When the reaction Si-C + CH3OH → Si-OCH3 + H-C of one molecule with one Si-C bond in a-SiC:H (42 at.% H, Si40C44H60) (for cleavage of one typical Si–C bond of length 1.86 Å, Si center bound to 1 H and 3 C, departing C bound to 4 Si, angles at C of 95°, 104° and 109° to the bond) is calculated with rev-vdW-DF2 on r2SCAN+rVV10 geometries (remark: the same calculation in r2SCAN+rVV10 missed its lab check on reaction energies; the glass is a bond-switching model), the reaction energy (from the free gas and the empty glass, negative if favourable) is 1.31 eV. We ran r2SCAN meta-GGA on the O atom (of those within 4 Å) whose 1s level changes most at an O vacancy (charge +2) in amorphous In-Ga-Zn-O (In:Ga:Zn = 1:1:4) (remark: such values missed their lab check; a learned potential made the glass; some sites include a lasting rearrangement of the glass) and found that its size of the quadrupole coupling C_Q of ¹⁷O (mean over 24 sites) is 3.10 MHz, its size of the quadrupole coupling C_Q of ¹⁷O (lowest of 24 sites) is 0.97 MHz, its size of the quadrupole coupling C_Q of ¹⁷O (highest of 24 sites) is 5.76 MHz, its scatter (1σ) of the size of the quadrupole coupling C_Q of ¹⁷O (over 24 sites) is 1.45 MHz, its size of the quadrupole coupling C_Q of ¹⁷O (mean over the 4 sites where it's bonded to 1 Ga and 3 Zn) is 2.69 MHz and its size of the quadrupole coupling C_Q of ¹⁷O (mean over the 5 sites where it's bonded to 1 In, 1 Ga and 1 Zn) is 4.86 MHz. We ran LAK on r2SCAN geometries on an O atom (bonded to 3 Ga; 3.80 Å from the defect) at interstitial H (charge -1; as a hydroxyl; nearest metals Ga at 2.4 Å, Ga at 2.5 Å, Ga at 2.7 Å, Ga at 2.9 Å and Ga at 3.2 Å) in amorphous form of Ga2O3 (remark: such values missed their lab check; a learned potential made the glass; metals trap two of the electrons; includes a lasting rearrangement of the glass) and found that its quadrupole coupling C_Q of ¹⁷O is 4.82 MHz. We ran HSE06 on r2SCAN geometries on an O atom (bonded to 1 In, 2 Ga and 1 Zn; 3.29 Å from the defect) at an O vacancy (charge +2; the missing O was bonded to 2 In, 1 Ga and 1 Zn; nearest metals In at 2.3 Å, In at 2.5 Å, Ga at 2.5 Å, Zn at 2.5 Å and In at 3.3 Å) in amorphous In-Ga-Zn-O (In:Ga:Zn = 1:2:1) (remark: such values missed their lab check; a learned potential made the glass) and found that its quadrupole coupling C_Q of ¹⁷O is -2.81 MHz. When a free-standing 1.2 nm thick (10-10) film of hexagonal tantalum silicide (TaSi2) (P6222, no. 180) (17-layer slab, Si-terminated on both sides, outermost Si–Si interlayer spacing 0.66 Å before relaxation, transport along [1-210] at 300 K) is calculated with r2SCAN meta-GGA (remark: not checked against measurements), the ballistic conductance per width (Fermi level shifted by -0.2 eV) is 3.80 G₀/nm, the ballistic conductance per width (Fermi level shifted by -0.1 eV) is 3.59 G₀/nm, the ballistic conductance per width (Fermi level shifted by +0.1 eV) is 4.63 G₀/nm and the ballistic conductance per width (Fermi level shifted by +0.2 eV) is 3.83 G₀/nm. We ran r2SCAN ΔSCF on r2SCAN+rVV10 geometries on an O atom (bonded to H and C, and to Si of the surface) of intact adsorbed MeOH on bare 4H-SiC(11-20) (coverage 0.93 per nm²) (remark: at best metastable, as a reacted form is lower) and found that its core-level O 1s binding energy (from the vacuum level of the adsorbate-free surface, calibrated to one measured line) is 539.25 eV. When an O vacancy near the interface of nitrided SiO2 on 4H-SiC(11-20) (0.6 Å into the amorphous SiO2 from interface 1, at a site bonded to 2 Si) is calculated with HSE06 hybrid DFT (remark: one site in one model; this method missed its lab check), the effective correlation energy U (charge +1) is -0.18 eV and the effective correlation energy U (charge 0) is 4.64 eV. When an In atom (with a share of the trapped electrons; neighbours O at 2.15, 2.25, 2.27, 2.42 and 2.46 Å; nearest metal Ga at 2.98 Å; 1.86 Å from the defect) at an O vacancy (charge 0; the missing O was bonded to 2 In and 1 Ga; nearest metals In at 1.7 Å, In at 1.9 Å, Ga at 2.6 Å, Ga at 3.1 Å and Ga at 3.4 Å) in amorphous In-Ga-Zn-O (In:Ga:Zn = 3:2:1) is calculated with r2SCAN ΔSCF (remark: not checked against measurements; a learned potential made the glass), the core-level In 3d binding-energy shift (relative to its element's mean in the defect-free film) is -0.39 eV. We ran B3LYP-D4/C-PCM on the third intermediate in the aqueous cleavage of the Si-N bond of Si(CH3)(NH2)2-NHSiH3 (a cluster model of SiCN) by HF with H3PO4 (3 further explicit waters, etchant at 1 mol/L, its parts already together, associative path; at this point: adduct) and found that its Si-N distance (bond to the leaving group) is 1.988 Å. We ran HSE06 ΔSCF on r2SCAN+rVV10 geometries on an N atom (bonded to 2 C, and to Al of the surface) of intact adsorbed pyridine on (1-102) face of alpha-phase Al2O3, hydroxylated to 4.1 terminally bound and 4.1 bridge-bonded OH per nm² (adsorbed at an areal density of 0.82/nm²) (remark: not checked against measurements) and found that its core-level N 1s binding-energy shift (relative to N bonded to 2 C in gaseous pyridine) is 0.10 eV. We ran r2SCAN molecular dynamics on the recoil ejection of RuCl from the surface of initially bare Ru(0001), then modified (added Cl: 7.9 per nm²) (kick along the outward normal to the group fragment of 1 Ru and 1 Cl as a whole with ligands that it shared with its neighbours, which has 9 Ru-Ru, 2 Ru-Cl and 2 Cl-Ru bonds to the surface and whose Ru lies 2.09 Å below the highest atom, 0.76 nm² cell at 0 K, one trajectory after a recoil of 10.08 eV) and found that its force pulling the fragment of 1 Ru and 1 Cl back (at 129.54 fs) is 1.26 eV/Å, its force pulling the fragment of 1 Ru and 1 Cl back (at 154.46 fs) is 1.07 eV/Å, its force pulling the fragment of 1 Ru and 1 Cl back (at 183.98 fs) is 1.07 eV/Å, its force pulling the fragment of 1 Ru and 1 Cl back (at 218.86 fs) is 0.99 eV/Å and its force pulling the fragment of 1 Ru and 1 Cl back (at 263.52 fs) is 0.38 eV/Å. We ran r2SCAN+rVV10 on the reaction O-BCl2* + N2H4 → O-BCl(NHNH2)* + HCl (co-reactant's ligand exchange; following O-H* + BCl3 → O-BCl2* + HCl; the grafted B is bonded to one O of the surface) on α-cristobalite SiO2(101) surface with 4.9 single silanol groups/nm² (1.63 nm² supercell) (remark: the saddle covers only part of the step) and found that its zero-point correction to the activation barrier (from the adsorbed state) is -0.06 eV and its zero-point correction to the transition-state energy (relative to the separated reactants) is 0.08 eV. We ran RPBE//rev-vdW-DF2 on the dissociation of adsorbed HCHO into adsorbed HCO and H on CH2CHCHCH2-precovered Mo(110) (1.8 CH2CHCHCH2 per nm²) (surface cell area 1.12 nm²) (remark: the layer has a lower arrangement that the search missed) and found that its activation barrier from the adsorbed reactant is 0.43 eV, its reverse activation barrier from the separately adsorbed products is 0.87 eV and its energy of the transition state less that on the clean surface, both relative to the gas is -0.01 eV. We ran optB88-vdW//rev-vdW-DF2 on the reaction Co(acac)2(g) → Co(s) + 3 C2H4(g) + 4 CO(g) + H2(g) (acac: acetylacetonate) (remark: this method missed its lab check, putting depositions too far uphill) and found that its electronic reaction energy is 6.52 eV, its reaction free energy with each gas at 1 bar (200 °C) is 0.59 eV, its reaction free energy with each gas at 1 bar (300 °C) is -0.49 eV and its reaction free energy with each gas at 1 bar (400 °C) is -1.56 eV. We ran r2SCAN meta-GGA on cubic BN (F-43m) doped with Si on 1.56% of the B sites (1.3×10²¹ cm⁻³) (periodic dopants in the neutral charge state, lattice vectors of the r2SCAN-relaxed undoped host, spin-orbit effects omitted) (remark: the same calculation in HSE06 missed its lab check) and found that its calculated change in the band gap (undoped host with as many electrons in jellium) is -0.011 eV, its optical effective mass (undoped host with as many electrons in jellium) is 0.417 m_e and its unscreened plasma energy (undoped host with as many electrons in jellium) is 2.10 eV. When an individual S atom on the (100) surface of Ir is calculated with r2SCAN+rVV10, the distance to the nearest Ir atom (at the easiest hop's saddle) is 2.21 Å, the height above the clean surface's outermost atom (at the easiest hop's saddle) is 1.77 Å, the Bader charge (at the easiest hop's saddle) is -0.24 e and the magnitude of its Hirshfeld spin moment (at the easiest hop's saddle) is 0.00 μB. When a surface Ga atom (bonded to 3 N, and to C of the adsorbate; 0.1 Å below the adsorbate-free surface's top heavy atom) beside intact adsorbed acetylacetone (enol) on bare, unpassivated (10-10) GaN (adsorbed at an areal density of 1.01/nm²) is calculated with HSE06 ΔSCF on r2SCAN+rVV10 geometries (remark: its lab check passed, but had no case like this; at best metastable, as a reacted form is lower), the core-level Ga 2p3/2 binding-energy shift (relative to the substrate's own line) is 0.49 eV. We ran r2SCAN ΔSCF on r2SCAN+rVV10 geometries on a Ta atom (bonded to 5 Cl, and to Ge of the surface) of intact adsorbed TaCl5 on clean p(2×2)-reconstructed Si0.5Ge0.5(100) surface with asymmetric dimers (adsorbed at an areal density of 0.82/nm²) (remark: not checked against measurements; one random arrangement of the alloy; partly dissociated, with a bond stretched by over 18%; less sure for a transition metal in a compound) and found that its initial-state part of the Ta 4f7/2 shift (relative to Ta bonded to 5 Cl in gaseous TaCl5) is -0.40 eV. We ran r2SCAN molecular dynamics on one impact of a neutral 25 eV Ar atom on Si(111) with a monolayer of Cl in on-top sites (one per top-layer Si) (incident along the surface normal, aim point 0.1 Å from the topmost Si, trajectory 0.10 Å from Cl (2.1 Å above the top) and 0.10 Å from a top Si, T = 0 K) (remark: one trajectory, not a mean) and found that its kinetic energy of the atoms that stay (at the run's end, after 536 fs) is 1.72 eV, its gain in potential energy (at the run's end, after 536 fs) is 8.50 eV and its energy carried off by the damping that stands for the surrounding solid (at the run's end, after 536 fs) is 13.48 eV. When a surface Hf atom (bonded to 3 O and 3 F, and to N of the adsorbate; 2.6 Å below the adsorbate-free surface's top heavy atom) beside intact adsorbed HfCp(NMe2)3 on amorphous HfO2 surface with F at an areal density of 6.7 atoms/nm² (adsorbed at an areal density of 0.84/nm²) is calculated with HSE06 ΔSCF on r2SCAN+rVV10 geometries (remark: its lab check passed, but had no case like this; one small patch, and a learned potential made the glass; the surface is metastable, as it has a lower form; less sure for a transition metal in a compound), the core-level Hf 4f7/2 binding-energy shift (relative to the substrate's own line) is 0.71 eV. When cleavage of Ni(CH2CHCH2)2* into Ni(CH2CHCH2)(CH2CCH2)* + H* on a δ-Ni2Si(100) slab (cell axes b < a < c) terminated by Ni and pre-covered by 13.4 Si per nm² (surface cell area 1.05 nm²) is calculated with harmonic transition-state theory on r2SCAN+rVV10//rev-vdW-DF2 (remark: the same calculation in rev-vdW-DF2 missed its lab check on clean surfaces' barriers; the surface itself rearranges; the barrier may be far too high, as the path may not begin at the reactant's lowest pose; DFT didn't follow the whole path; may be too fast, as any rise to the separated fragments isn't counted), the log10 of the forward rate constant in s⁻¹ (200 °C) is -6.5, the log10 of the forward rate constant in s⁻¹ (300 °C) is -3.2 and the log10 of the forward rate constant in s⁻¹ (400 °C) is -0.9. When a Ga atom (bonded to 4 O; 3.60 Å from the defect) at an O vacancy holding one H (charge +1; as H on metal; the missing O was bonded to 2 In, 1 Ga and 1 Zn; nearest metals Ga at 1.6 Å, Zn at 2.1 Å, In at 2.4 Å, In at 2.5 Å and Ga at 3.2 Å) in amorphous In-Ga-Zn-O (In:Ga:Zn = 4:1:1) is calculated with r2SCAN meta-GGA (remark: not checked against measurements; a learned potential made the glass; without the cell's charged background, about 0.2 eV higher per unit of positive charge; with the core hole its sign may differ), the initial-state Ga 1s binding-energy shift (relative to its element's mean in the defect-free film) is -0.01 eV and the initial-state Ga 1s binding-energy shift (relative to the same atom without the defect) is 0.12 eV. We ran HSE06 on r2SCAN geometries on a Ga atom (bonded to 5 O; 2.98 Å from the defect) at an O vacancy holding one H (charge -1; as H on metal; the missing O was bonded to 2 In and 1 Ga; nearest metals Ga at 1.9 Å, In at 2.1 Å, In at 2.3 Å, In at 3.2 Å and Ga at 3.3 Å) in amorphous In-Ga oxide (In:Ga = 2:1) (remark: such values missed their lab check; a learned potential made the glass; metals trap two of the electrons, and in HSE06 such forms are almost never as stable as charge +1) and found that its quadrupole coupling C_Q of ⁷¹Ga is 9.8 MHz. We ran DD-PBE0 on r2SCAN+rVV10 geometries on a (101) superlattice of rutile TiO2 and HfO2 (1 and 3 cation planes in turn, stress-free, space group Pc) (remark: not checked against measurements) and found that its calculated band gap is 4.44 eV. We ran PBEsol (partly with r2SCAN force constants) + T-matrix and Boltzmann transport on a Si-on-Zn substitution (SiZn) in cubic zinc telluride (ZnTe) (F-43m, no. 216) (charge-neutral defect, Si relaxed from the lattice site to an interstitial-like position next to a vacancy) (remark: the same calculation in r2SCAN missed its lab check) and found that its lattice thermal conductivity at 300 K (1e17 defects/cm³) is 21.6 W/(m K), its lattice thermal conductivity at 300 K (1e18 defects/cm³) is 21.2 W/(m K), its lattice thermal conductivity at 300 K (1e19 defects/cm³) is 18.6 W/(m K), its lattice thermal conductivity at 300 K (1e20 defects/cm³) is 10.2 W/(m K) and its lattice thermal conductivity at 300 K (1e21 defects/cm³) is 3.68 W/(m K). When the reaction Ni(tmeda)Cl2* → Ni(tmeda)Cl* + Cl* on Ni/Si-terminated NiSi(111) precovered with 2.6 H per nm² (1.54 nm² cell, tmeda: tetramethylethylenediamine) is calculated with harmonic transition-state theory on RPBE//rev-vdW-DF2 (remark: any barrier to entering the layer is left out; may be too fast, as any rise to the separated fragments isn't counted; may be bound too weakly, as this method favours another spin), the log10 of the reaction probability per collision from the gas (300 °C, if the layer doesn't block it) is -5.8. When amorphous gallium zinc oxide (Ga:Zn = 1:5 in atomic ratio) with interstitial chlorine (at a site where it rests at charge -1 as a chloride ion, with Cl bonded to Zn at 2.33 Å, Zn at 2.54 Å, Zn at 2.66 Å, Zn at 2.82 Å, Fermi level at the conduction band minimum, against ½Cl2) is calculated with HSE06 (relaxed in HSE06) (remark: a learned potential made the glass; not checked against measurements; one site in one model; includes a lasting rearrangement of the glass), the formation energy (charge -1) is -1.19 eV. When the aqueous cleavage of the In-N bond of InF2(H2O)-NHIn(OH)2(H2O) (a cluster model of InN) by HF2⁻ (3 further explicit waters, etchant at 1 mol/L, an alternative to the lowest path found, a path on which the metal first binds the new group) is calculated with ωB97M-V/SMD//B3LYP-D4 (remark: this method missed its lab check; the metal has fewer neighbors than in many solids, so may react far more easily than its film; the metal may hold too few waters; ωB97M-V's barriers on metals are below measured ones; forms with a further bridge, which can be much lower, were left out), the Gibbs energy barrier at 25 °C (largest rise from the reactants or any minimum reached first) is 74.7 kJ/mol. When a Ga atom (neighbours O at 1.85, 1.86 and 1.93 Å; H at 1.57 Å; nearest metal Zn at 3.02 Å; 1.57 Å from the defect) at an O vacancy holding two H (charge 0; as two H on metals; the missing O was bonded to 1 Ga and 3 Zn; nearest metals Ga at 1.7 Å, Zn at 2.2 Å, Zn at 2.4 Å, Zn at 2.5 Å and Zn at 3.3 Å) in amorphous Ga-Zn mixed oxide with a molar Ga-to-Zn ratio of 1:2 is calculated with r2SCAN meta-GGA (remark: not checked against measurements; a learned potential made the glass; includes a lasting rearrangement of the glass; with the core hole its sign may differ), the initial-state Ga 1s binding-energy shift (relative to its element's mean in the defect-free film) is 0.25 eV and the initial-state Ga 1s binding-energy shift (relative to the same atom without the defect) is 0.30 eV. When the reaction Rh(Me-amd)(CO)2* + O* → Rh(Me-amd)(CO)* + CO2* on Rh(111) precovered with 10.2 O per nm² (1.57 nm² cell, Me-amd: N,N'-dimethylacetamidinate) is calculated with harmonic transition-state theory on RPBE//rev-vdW-DF2 (remark: the barrier may be too high, as the path starts above the reactants' lowest state; the barrier may be too low, as DFT didn't follow the whole path; a lower path may have been missed; DFT didn't follow the whole path; may be too fast, as any rise to the separated fragments isn't counted), the log10 of the forward rate constant in s⁻¹ (200 °C, per site at unit coverages) is 1.3, the log10 of the forward rate constant in s⁻¹ (300 °C, per site at unit coverages) is 3.3 and the log10 of the forward rate constant in s⁻¹ (400 °C, per site at unit coverages) is 4.8. When a C atom (in C10H10Hf; bonded to H and 2 C, and to 2 W of the surface; one of 2 alike) of reacted HfCp2Me2 (split into C10H10Hf (on W) and 2 × CH3 (on W)) on bare W(110) slab (adsorbed at an areal density of 0.88/nm²) is calculated with RPBE ΔSCF on r2SCAN+rVV10 geometries (remark: not checked against measurements; other products may be lower), the core-level C 1s binding-energy shift (relative to C bonded to H, 2 C and Hf in gaseous HfCp2Me2, after adding the adsorbate-free surface's work function) is -0.82 eV. We ran HSE06 on r2SCAN geometries on a Zn atom (bonded to 4 O; 2.74 Å from the defect) at an O vacancy holding one H (charge -1; as H on metal; the missing O was bonded to 4 In; nearest metals In at 1.7 Å, In at 1.9 Å, In at 2.6 Å, In at 2.6 Å and In at 4.0 Å) in amorphous In-Ga-Zn-O (In:Ga:Zn = 10:1:1) (remark: such values missed their lab check; a learned potential made the glass; it may ionize in a larger cell; metals trap two of the electrons, and in HSE06 such forms are almost never as stable as charge +1) and found that its quadrupole coupling C_Q of ⁶⁷Zn is -16.8 MHz.